Simulation summary

crystal  case  method  remark  shortest edge length of the pseudo-cubic unit cell [angstrom]  second-longest pseudocubic lattice parameter [angstrom]  longest pseudocubic lattice parameter [angstrom]
(La, Ge)-codoped Hf<sub>0.5</sub>Zr<sub>0.5</sub>O<sub>2</sub> in the antipolar Pbca structure (12.5% and 6.25% cation substitution, respectively, with compensating vacancies at 3.12% of O sites)  no applied stress, one SQS realization with cell contents Hf<sub>13</sub>Zr<sub>13</sub>La<sub>4</sub>Ge<sub>2</sub>O<sub>62</sub>  r2SCAN+rVV10  not checked against measurements  5.087  5.145  5.264
monoclinic (P21/c) HfO2  clamped to the polar phase's (111) plane at -2% biaxial strain, in its own lowest orientation  r2SCAN+rVV10  not checked against measurements; the monoclinic phase is strongly distorted  5.016  5.140  5.342
tetragonal (P42/nmc) HfO2 with Gd on 3.12% of the cation sites and Nb on 3.12% of the cation sites  stress-free, one quasi-random Hf30GdNbO64 cell  LDA  not checked against measurements  5.010  5.017  5.109
tetragonal (P42/nmc) ZrO2 with La on 12.5% of the cation sites and compensating vacancies on 3.12% of the O sites, with the dopants clustered on neighbouring sites  Zr<sub>28</sub>La<sub>4</sub>O<sub>62</sub> supercell, cell shape and volume relaxed to zero stress  LDA  not checked against measurements  5.099  5.110  5.149
tetragonal P42/nmc HfO<sub>2</sub> co-doped with Sc on 3.12% of cation sites and F on 1.56% of anion sites  no applied stress, one SQS realization with cell contents Hf<sub>31</sub>ScO<sub>63</sub>F  r²SCAN  not checked against measurements; the tetragonal cell is distorted, and is tetragonal only on average  5.067  5.090  5.209
antipolar orthorhombic (Pbca) HfO2 with La on 12.5% of the cation sites, Ce on 6.25% of the cation sites and compensating vacancies on 3.12% of the O sites  stress-free, one quasi-random Hf26La4Ce2O62 cell  GGA-PBEsol  not checked against measurements  5.103  5.165  5.275
charge-compensated Cd-doped tetragonal HfO<sub>2</sub> (P42/nmc) with Cd on 9.38% of cation sites and vacancies on 4.69% of O sites  no applied stress, one SQS realization with cell contents Hf<sub>29</sub>Cd<sub>3</sub>O<sub>61</sub>  LDA  not checked against measurements; the tetragonal cell is distorted, and is tetragonal only on average  5.039  5.043  5.080
non-polar orthorhombic HfO<sub>2</sub> (space group Pbcn) doped with 6.25 cat.% Ce  in-plane lattice fixed to the polar phase's (111) plane at +2% biaxial strain, most stable orientation of this phase, one Hf<sub>30</sub>Ce<sub>2</sub>O<sub>64</sub> special quasirandom structure  r²SCAN  not checked against measurements  5.040  5.230  5.561